First-principles data

We ran r²SCAN+rVV10 on an MFM capacitor at V = 0 (film: Pca21 Hf$_{0.5}$Zr$_{0.5}$O$_{2}$ (001), both electrodes: Mo (110)) (8 cation planes thick, ordered alloy, at +2% biaxial strain, bcc Mo strained to fit the film, abrupt single-domain model, polarization counted from cubic fluorite, at the interface that the polarization points away from) (remark: not checked against measurements) and found that its Zr(film)–Mo(electrode) contacts per unit interface area is 13.3 per nm², its minimum distance between Zr in the film and Mo in the electrode is 2.93 Å and its mean contact distance between the film's zirconium and the electrode's molybdenum atoms is 3.40 Å.